Calculated properties

## hydroxyl-covered monoclinic HfO2(001) with a bridging OH density of 7.6 × 10¹⁴ cm⁻², O atom (bonded to 2 H, and to Hf of the surface; donating 2 H bonds to O) of intact adsorbed H2O, coverage 0.95 per nm²
PBEsol ΔSCF on r2SCAN+rVV10 geometries results
remark: not checked against measurements
shift in O 1s core ionisation energy relative to oxygen attached to 2 H in H2O gas: -1.11 eV

## amorphous HfO2 on monolayer WS2, O atom (bonded to 2 Hf at 1.97 to 1.98 Å with an angle of 102°; 0.0 Å from the defect's centre; 1.2 Å into the amorphous HfO2 from the interface) at an O dangling bond (backed by two Hf) (charge -1; 1.2 Å into the amorphous HfO2 from the interface) in a stack
PBEsol ΔSCF on HSE06+D3(BJ) geometries results
remark: atoms' shifts narrowly missed their lab check; one small model of the interface
O 1s core-level shift relative to the same atom in the defect-free structure: -2.45 eV
ΔE_B^initial(O 1s) vs. the same atom without the defect: -1.66 eV
final-state (screening) contribution to the O 1s binding energy shift relative to the same atom in the defect-free structure: -0.79 eV

## Ga2O3 in the amorphous state, O atom (neighbours Ga at 1.86 Å (which has 4 O), Ga at 1.87 Å (4 O), Ga at 1.92 Å (4 O); 2.36 Å from the defect) at an O vacancy (charge 0; the missing O was bonded to 3 Ga; nearest metals Ga at 1.6 Å, Ga at 1.8 Å, Ga at 2.1 Å, Ga at 3.1 Å and Ga at 3.3 Å)
r2SCAN ΔSCF results
remark: not checked against measurements; a learned potential made the glass
O 1s chemical shift in binding energy, referenced to the average of all O sites in the defect-free film: 0.06 eV

## a-Al2O3-coated a-In3GaZn2O8, O atom (bonded to 1 H at 1.00 Å and 3 In at 2.23 to 2.33 Å; bonded to the added H; 5.8 Å into the amorphous In3GaZn2O8 from the interface) at an O vacancy with added 2 H (charge +4; 6.8 Å into the amorphous In3GaZn2O8 from the interface) in a stack
HSE06 ΔSCF results
remark: atoms' shifts narrowly missed their lab check; one small model of the interface; includes a wider rearrangement of the stack; an unsure alignment; the passivant doesn't stay bonded at the defect; the defect has rebonded away from its first site
O 1s core-level shift relative to the same atom in the defect-free structure: 1.76 eV

## amorphous oxide with a metal composition of In:Ga:Zn = 4:2:3, O atom (neighbours Ga at 1.94 Å (which has 3 O), Zn at 2.03 Å (4 O), In at 2.19 Å (5 O), In at 2.25 Å (6 O); 3.37 Å from the defect) at an O vacancy holding one H (charge -1; as H on metal; the missing O was bonded to 1 In, 1 Ga and 2 Zn; nearest metals Zn at 1.6 Å, Ga at 1.7 Å, Zn at 2.0 Å, In at 2.6 Å and Zn at 3.2 Å)
LAK ΔSCF on r2SCAN geometries results
remark: not checked against measurements; a learned potential made the glass; it may ionize in a larger cell; metals trap two of the electrons, and in HSE06 such forms are almost never as stable as charge +1; without the cell's charged background, about 0.2 eV higher per unit of positive charge
O 1s chemical shift in binding energy, referenced to the average of all O sites in the defect-free film: 0.10 eV

## a-Al2O3-coated a-SiO2, O atom (bonded to 3 Al at 1.76 to 1.81 Å; 3.2 Å from the defect's centre; 0.3 Å into the amorphous Al2O3 from the interface) at interstitial H (charge +1; 1.5 Å into the amorphous SiO2 from the interface) in a stack
PBEsol ΔSCF on HSE06 geometries results
remark: atoms' shifts narrowly missed their lab check; one small model of the interface; includes a wider rearrangement of the stack; not converged with the cell's size
ΔBE(O 1s) vs. the interior mean of defect-free amorphous Al2O3: 1.09 eV
O 1s initial-state shift with respect to the average binding energy in the interior of the amorphous Al2O3 without the defect: 0.82 eV

## amorphous oxide with a metal composition of In:Ga:Zn = 5:1:3, O atom (neighbours Ga at 1.86 Å (which has 4 O), In at 2.11 Å (5 O), In at 2.29 Å (5 O), In at 2.53 Å (6 O); 2.48 Å from the defect) at interstitial H (charge -1; as H on metal; nearest metals Zn at 1.7 Å, In at 1.9 Å, Zn at 2.5 Å, Ga at 2.9 Å and In at 3.2 Å)
HSE06 ΔSCF on r2SCAN geometries results
remark: not checked against measurements; a learned potential made the glass; usually not the lowest form at this charge; without the cell's charged background, about 0.2 eV higher per unit of positive charge
O 1s chemical shift in binding energy, referenced to the average of all O sites in the defect-free film: 0.27 eV

## Mo(110)/monoclinic HfO2(010)/Mo(110) with an excess of 5.6 O atoms nm⁻², O atom (bonded to 1 Hf at 1.97 Å and 2 Mo at 2.03 to 2.09 Å; 3.4 Å from the defect's centre; 1.3 Å outside the electrode's outer plane) at Y on Hf's site (3.0 Å into the monoclinic HfO2(010) from the electrode's outer plane) in a stack
PBEsol ΔSCF on r2SCAN geometries results
remark: atoms' shifts narrowly missed their lab check; one small model of the interface; atoms move off their sites
O 1s core-level shift relative to the same atom in the defect-free structure: 0.40 eV
ΔE_B^initial(O 1s) vs. the same atom without the defect: 0.63 eV
final-state (screening) contribution to the O 1s binding energy shift relative to the same atom in the defect-free structure: -0.23 eV

## a-GaZnO (Ga:Zn = 1:5), O atom (neighbours Zn at 1.91 Å (which has 4 O), Zn at 1.99 Å (4 O), Zn at 2.02 Å (5 O), Zn at 2.03 Å (4 O); 3.3 Å from the defect) at an O vacancy (charge 0; the missing O was bonded to 2 Ga and 1 Zn; nearest metals Ga at 1.3 Å, Ga at 1.5 Å, Zn at 2.6 Å, Zn at 3.1 Å and Zn at 3.1 Å)
LAK ΔSCF on r2SCAN geometries results
remark: not checked against measurements; a learned potential made the glass
O 1s chemical shift in binding energy, referenced to the average of all O sites in the defect-free film: -0.25 eV

## orthorhombic Hf0.5Zr0.5O2(100) on amorphous SiO2, O atom (bonded to 1 Si at 1.64 Å, 1 Zr at 2.18 Å and 1 Hf at 2.27 Å; 2.9 Å from the defect's centre; 0.1 Å into the orthorhombic Hf0.5Zr0.5O2 from the interface) at an O vacancy with added Cl (charge -1; 0.1 Å into the amorphous SiO2 from the interface) in a stack
PBEsol ΔSCF on HSE06 geometries results
remark: atoms' shifts narrowly missed their lab check; one small model of the interface; the alloy is an ordered stand-in; includes a wider rearrangement of the stack; atoms move off their sites
O 1s core-level shift vs. the average line in pristine orthorhombic Hf0.5Zr0.5O2: 0.36 eV
initial-state part of the O 1s shift relative to the mean line inside the orthorhombic Hf0.5Zr0.5O2 without the defect: -0.25 eV
screening part of the O 1s XPS chemical shift, measured from the mean line position within the orthorhombic Hf0.5Zr0.5O2 with the defect absent: 0.61 eV

## amorphous oxide with a metal composition of In:Ga:Zn = 2:3:1, O atom (neighbours Zn at 1.93 Å (which has 4 O), Ga at 2.01 Å (5 O), Ga at 2.09 Å (5 O), In at 2.16 Å (5 O); 2.53 Å from the defect) at an O vacancy holding one H (charge +1; as H on metal; the missing O was bonded to 2 In, 1 Ga and 1 Zn; nearest metals Ga at 2.1 Å, In at 2.2 Å, Zn at 2.3 Å, In at 2.9 Å and Ga at 3.5 Å)
r2SCAN ΔSCF results
remark: not checked against measurements; a learned potential made the glass; without the cell's charged background, about 0.2 eV higher per unit of positive charge
O 1s chemical shift in binding energy, referenced to the average of all O sites in the defect-free film: 0.29 eV

## a-ZrO2-coated a-Al2O3, O atom (bonded to 3 Zr at 1.98 to 2.24 Å; 0.8 Å from the defect's centre; 1.5 Å into the amorphous ZrO2 from the interface) at an O vacancy (charge +2; 1.9 Å into the amorphous ZrO2 from the interface) in a stack
PBEsol ΔSCF on HSE06 geometries results
remark: atoms' shifts narrowly missed their lab check; one small model of the interface; includes a wider rearrangement of the stack; atoms move off their sites; the defect has rebonded away from its first site
ΔBE(O 1s) vs. the interior mean of defect-free amorphous ZrO2: 0.66 eV
O 1s initial-state shift with respect to the average binding energy in the interior of the amorphous ZrO2 without the defect: 0.53 eV
core-hole screening part of the oxygen 1s XPS peak shift from the mean position inside the defect-free amorphous ZrO2 layer: 0.13 eV